* TaCo5 (1 0 0) (#65), d_slab = 3.6 Å: LDA magnetic moment per atom 1.0 μB per atom
* Co7Pd (#187), v_{Co}^{0} center (site 1 of 3), Co-rich limit, 24-atom supercell: PBEsol defect formation enthalpy ΔHf 2.2 eV
* MnS2 (#166), isolated sheet, 1-layer: PBEsol+DMFT largest long-lived d-shell local moment in the paramagnetic state 2.947 μB, max. instantaneous d moment 3.212 μB
* Ba3Ag8Ga3 (#2), v_{Ba}^{0} center (18-fold site), 28-atom supercell: r2SCAN D(E) averaged from about 0.4 eV below to about 0.4 eV above EF 0.428 states/eV per atom
* YScN2 (#12), Y_{i}^{0} center, 32 atoms per supercell, pure elements as reference: MACE-MPA-0+D3(BJ) (machine-learned potential) defect formation enthalpy ΔHf 6.6 eV
* SrCa2Zn2Si2 (#166), Sr_{Ca}^{0} center, 28 atoms per supercell, pure elements as reference: HSE06 (remark: doubtful: it includes the strain energy of another functional's geometry) defect formation enthalpy ΔHf 0.0 eV
* WIr2In (#123), Ag_{In} center, substituted fraction x = 1/8: r2SCAN D(E) averaged from about 0.4 eV below to about 0.4 eV above EF 0.461 states/eV per atom
* Zr3In, slab cut parallel to the (0001) plane, ~10 Å thick, outermost In replaced by Pb: HISS D(E) averaged from about 0.2 eV below to about 0.2 eV above EF 0.997 states/eV per atom